Simulation summary

| crystal | space group | case | theory | remark | result | expt. |
|---|---|---|---|---|---|---|
| o-P2O5 | - | - | BLYP | doubtful | hole effective mass m_h* harmonically averaged over directions 6.155 m_e | - |
| Mg5Zn2O7 | I4/mmm | -1.2% uniaxial strain along [001] | DFT-PBE | - | hole effective mass m_h* harmonically averaged over directions 0.887 m_e; strain energy 0.971 meV/atom; axial stress under uniaxial loading (tensile positive) -2.518 GPa | - |
| GeSi2O6 | C222 | +1.5% uniaxial strain along [010] | DFT-PBEsol | doubtful | hole effective mass m_h* harmonically averaged over directions 3.362 m_e | - |
| ordered Ge0.2Si0.8C | Imm2, orthorhombic | - | DFT-PBEsol | doubtful | hole effective mass m_h* harmonically averaged over directions 0.537 m_e | - |
| KLaZr2O6 | Amm2 | - | DFT-PBEsol | - | hole effective mass m_h* harmonically averaged over directions 1.393 m_e | - |
| Mg3SSe2 | Imm2, orthorhombic | - | GLLB-SC | doubtful | hole effective mass m_h* harmonically averaged over directions 1.174 m_e | - |
| Li2SiO3 | Cmc21 | -2.4% biaxial strain in the (001) plane | DFT-PBEsol | - | hole effective mass m_h* harmonically averaged over directions 2.659 m_e; strain energy 6.607 meV/atom; direction-averaged in-plane stress σ_ip (positive for tension) -4.237 GPa | - |
| hexagonal La2O3 | P-3m1, trigonal | -4.5% biaxial strain parallel to (11-20) | DFT-PBE | doubtful | hole effective mass m_h* harmonically averaged over directions 1.613 m_e | - |
| GaAl2P2N | Imm2, orthorhombic | - | DFT-PBEsol | - | hole effective mass m_h* harmonically averaged over directions 0.316 m_e; shear modulus (VRH average) 55.44 GPa; VRH Young's modulus 141.9 GPa | - |
| Sr2PbTiO6 | P4mm, tetragonal | - | DFT-PBE | - | hole effective mass m_h* harmonically averaged over directions 1.477 m_e | - |
| hexagonal ZnSe | - | - | DFT (LDA) | - | hole effective mass m_h* harmonically averaged over directions 0.257 m_e | ZnSe (zincblende, F-43m): hole mass 0.6 m_e |
| B2Al3P4As | R3m, rhombohedral | - | DFT-r2SCAN | - | hole effective mass m_h* harmonically averaged over directions 0.363 m_e | - |
| H4SnN2F2 | C2/m | +1.5% shear strain between [001] and [010] | rev-vdW-DF2 | doubtful | hole effective mass m_h* harmonically averaged over directions 1.027 m_e | - |
| ordered Ba0.5Ca0.5HfO3 | Fm-3m, cubic | in the BaCaTi2O6 lattice | PBEsol+U | - | hole effective mass m_h* harmonically averaged over directions 0.539 m_e | - |
| ZrSi3O8 | R3m, rhombohedral | - | DFT-PBE | - | hole effective mass m_h* harmonically averaged over directions 1.701 m_e | - |
| Ti4N4SO | Cm, monoclinic | - | DFT-PBE | doubtful | hole effective mass m_h* harmonically averaged over directions 3.285 m_e | - |
| Sr2HfTiO6 | Amm2 | +1.5% biaxial strain in the (001) plane | DFT-PBEsol | doubtful | hole effective mass m_h* harmonically averaged over directions 1.419 m_e | - |
| ordered Sn0.25Ge0.5Si0.25O2 | Imm2, orthorhombic | at 4 GPa | DFT-r2SCAN | - | hole effective mass m_h* harmonically averaged over directions 1.315 m_e | - |
| BiSbGa2Te6 | - | free-standing 2D crystal, strained +1.5% along both in-plane axes | DFT (LDA) | - | hole effective mass m_h* harmonically averaged over directions 0.873 m_e | - |
| Ge2N2O | Imm2 | +3% uniaxial strain along [010] | DFT-PBE | - | hole effective mass m_h* harmonically averaged over directions 1.363 m_e; strain energy 5.728 meV/atom; axial stress under uniaxial loading (tensile positive) 4.381 GPa | - |
| KBiZr2O6 | P4/mmm, tetragonal | - | DFT-PBE | doubtful | hole effective mass m_h* harmonically averaged over directions 1.792 m_e | - |
| Ba2H3NO6 | P-62m, hexagonal | uniaxially strained by -1% along [0001] | PBE+D4 | doubtful | hole effective mass m_h* harmonically averaged over directions 1.460 m_e | - |
| PtS2 | - | free-standing 2D crystal | GFN1-xTB (tight binding) | doubtful | hole effective mass m_h* harmonically averaged over directions 1.486 m_e | - |
| ordered Sb2Se1.5S1.5 | Pmn2_1, orthorhombic | -2.4% biaxial strain parallel to (010) | DFT (LDA) | - | hole effective mass m_h* harmonically averaged over directions 0.577 m_e; strain energy 7.946 meV/atom; direction-averaged in-plane stress σ_ip (positive for tension) -2.142 GPa | - |